Simulation summary

Task: estimate the HSE06 ΔSCF on r2SCAN+rVV10 geometries result for a C atom (bonded to H, 2 C and Y; one of 15 alike) of intact adsorbed YCp3 on (101) surface of α-cristobalite SiO2 with a single-silanol density of 4.9 nm⁻² (θ = 0.61 nm⁻²) (remark: not checked against measurements).
Answer: core-level C 1s binding-energy shift (relative to C bonded to H, 2 C and Y in gaseous YCp3) -0.54 eV

Q: What does PBEsol ΔSCF on r2SCAN+rVV10 geometries give for a C atom (bonded to 3 H and Al; one of 2 alike) of intact adsorbed AlMe3 on 0.5 ML O(3-fold hollow)/Mo(110)-(2×1) (θ = 0.89 nm⁻²) (remark: not checked against measurements; at best metastable, as a reacted form is lower)?
A: The core-level C 1s binding-energy shift (relative to C bonded to 3 H and Al in gaseous AlMe3, after adding the adsorbate-free surface's work function) is -1.28 eV.

Q: What does PBEsol ΔSCF on r2SCAN+rVV10 geometries give for a C atom (bonded to H and 2 C, and to 2 Ru of the surface) of intact adsorbed (benzene)(1,3-cyclohexadiene)ruthenium on bare Ru(0001) (coverage 0.99 per nm²) (remark: not checked against measurements; partly dissociated, with a bond stretched by over 18%; at best metastable, as a reacted form is lower)?
A: The core-level C 1s binding-energy shift (relative to C bonded to H, 2 C and Ru in gaseous Ru(C6H6)(chd), 1.41, 1.42 and 2.24 Å from its heavy neighbours, after adding the adsorbate-free surface's work function) is -0.40 eV.

Task: estimate the HSE06 ΔSCF on r2SCAN+rVV10 geometries result for a C atom (bonded to 3 H and C; one of 2 alike) of intact adsorbed iPrOH on fluorinated (-111) face of monoclinic-phase HfO2 carrying 18.3 fluorine atoms per square nanometer (θ = 0.76 nm⁻²) (remark: not checked against measurements; the surface is metastable, as it has a lower form; a bond of the surface opens).
Answer: core-level C 1s binding-energy shift (relative to C bonded to 3 H and C in gaseous iPrOH) 0.34 eV